DFT results

Calculations on Pt2S3 (space group R-3m) with optB86b-vdW yield a net magnetic moment μ of 0.00 μ_B/atom.

With r2SCANh, we obtain for tetragonal Ca2Ge7O16 (space group P-4b2, no. 117) a net magnetic moment μ of 0.00 μ_B/atom.